First-principles data

crystal  system  method  remark  Eb relative to 2 free H atoms (positive if bound), at fixed charge q = +2 [eV]
an O vacancy with added 2 H near the interface of amorphous La2O3 on amorphous SiO2  1.8 Å into the amorphous La2O3 from interface 1  DFT-HSE06  one site in one model; the defect moves or rebonds away from this site; a lower structure may be missing; includes a wider rearrangement of the stack; not checked against measurements  4.87